Simulation summary

Crystal & Space group & System & Functional & Remark & top zone-centre optical mode [cm-1] \\
\hline
Ga₂S₂Te & I4₁md, no. 109 & (110)-plane biaxial strain: +1.5% & r2SCAN meta-GGA & without LO-TO splitting & 377 \\